We ran optB88-vdW//rev-vdW-DF2 on HCOO* on Ir(111) at an EtCp precoverage of 1.2 nm⁻² (1.61 nm² surface supercell) (remark: the same calculation in rev-vdW-DF2 missed its lab check on clean surfaces; the clean surface's cell may differ in width) and found that its shift in adsorption energy vs. the clean surface (positive if weaker) is -0.09 eV.

We ran rev-vdW-DF2 on SiH2I2 adsorbed on Si-terminated IrSi(011) (axes b < a < c) precovered with 4.4 PF3 per nm² (1.57 nm² cell) (remark: this method missed its lab check on clean surfaces; an adsorbed state may be short-lived; it may split as it lands; it binds differently on the clean surface) and found that its shift in adsorption energy vs. the clean surface (positive if weaker) is 0.39 eV.

When RuOF4 adsorbed on B-precovered Ru(0001) with 23.6 B atoms per nm² (1.02 nm² surface supercell) is calculated with RPBE//rev-vdW-DF2 (remark: the same calculation in rev-vdW-DF2 missed its lab check on clean surfaces; it may split as it lands; the layer has a lower arrangement that the search missed; the search may have missed a lower arrangement of the layer; it binds differently on the clean surface), the shift in adsorption energy vs. the clean surface (positive if weaker) is -0.75 eV.

When N2* on Rh(111) at an acac precoverage of 1.9 nm⁻² (1.57 nm² cell, acac: acetylacetonate) is calculated with optB88-vdW//rev-vdW-DF2 (remark: the same calculation in rev-vdW-DF2 missed its lab check on clean surfaces; the clean surface's cell may differ in width), the shift in adsorption energy vs. the clean surface (positive if weaker) is -0.08 eV.